Simulation summary

Compound & System & Functional & Remark & Minimum one-step diffusion barrier for H hopping between metal neighbors in the 0 charge state [eV] & Minimum activation barrier for one-step conversion of two M–H bonds to one M–H bond and one O–H bond at charge 0 [eV] & Lowest single-step barrier for H2 formation from two metal-bound H atoms in charge state 0 [eV] \\
\hline
O vacancy holding two H in amorphous InGaZnO4 (cooled at 3 K/ps) & mean over sites & HSE06 (relaxed in HSE06) & a learned potential made the glass; not checked against measurements; in r2SCAN it would probably ionise first at some sites & 0.77 & 1.35 & 1.25 \\